First-principles data

- Mg3Cd3S5Te [Cm], As substituting for S (site 3 of 5), 1 in 15: HSE06 (remark: doubtful) total spin moment ms of the cell 0.000 μB, maximum spin magnetic moment on a single atom 0.149 μB
- Ti2ZnAl [P4/mmm], (110) surface, 9.9 Å film: r2SCAN vacuum work function 4.0 eV
- Ag8Ge, (100) film, about 9 Å thick, with Au for the outermost Ag: HSE06 (remark: doubtful) density of states within about 0.2 eV of the Fermi energy 0.210 states/eV per atom
- beta-niobium subcarbide, Bi at the Nb position, site fraction 1/18: LDA density of states within about 0.4 eV of the Fermi energy 0.501 states/eV per atom
- trigonal ytterbium zinc arsenide (YbZn2As2) [P-3m1, no. 164], (11-20) facet, 6.2-Å-thick slab: PET-OMat-S (machine-learned potential) surface energy per unit area 0.6 J m⁻²
- rhombohedral calcium zirconium phosphide (CaZrP2) [R3m, no. 160], (11-20) facet, 5.7-Å-thick slab: HSE06 theoretical minimum direct band gap 0.495 eV
- orthorhombic barium silver hafnium selenide (BaAg2HfSe4) [I222, no. 23], (001) facet, 12.8-Å-thick slab: r2SCAN IP 5.2 eV
- Ta2RuFe3 [P63/mmc], (10-10) surface, 8.2 Å film: HSE06 net magnetic moment μ 1.4 μB per atom
- Pt3Al [Pm-3m], Rh substituting for Al, 1 in 8: HSE06 density of states within about 0.4 eV of the Fermi energy 0.606 states/eV per atom
- monoclinic Co-Pt-Ni compound Co6Pt2Ni [C2/m, no. 12]: PET-OMat-S (machine-learned potential) arithmetic mean of the Voigt and Reuss shear moduli 90.28 GPa, Hill-averaged Young's modulus 228.4 GPa, VRH Poisson's ratio 0.265, isotropic aggregate VP 4.790 km/s, transverse wave speed cT in a polycrystalline solid 2.707 km/s, ΘD (elastic) 391.3 K
- beta-beryllia, As at the Be position, site fraction 1/16: PBEsol energy of substitution 8.9 eV
- LiGaSeS [I212121]: PBEsol enthalpy of formation -1.0 eV per atom
- orthorhombic sodium nickel vanadium fluoride (Na2NiVF7) [Imma, no. 74], neutral missing Ni atom, 44-atom host supercell: HSE06 (remark: not the ground state) theoretical energy of the lowest unoccupied state relative to the highest occupied state 0.047 eV, total spin moment ms of the cell 12 μB, maximum spin magnetic moment on a single atom 1.794 μB
- trigonal ruthenium bismuth oxide (Ru2BiO6) [P-31m, no. 162], neutral Bi self-interstitial, 27-atom host supercell: HISS density of states within about 0.4 eV of the Fermi energy 0.190 states/eV per atom
- trigonal hafnium zirconium sulfide (HfZr2S6) [P-31m, no. 162], two-dimensional structure, 2 monolayers: HSE06+D3 electron affinity (EA) 5.1 eV
- tetragonal Ti3VC2N2 [P4/mmm, no. 123], neutral missing Ti atom (next to 4 C and 2 N), 32-atom host supercell: r2SCAN density of states within about 0.4 eV of the Fermi energy 0.395 states/eV per atom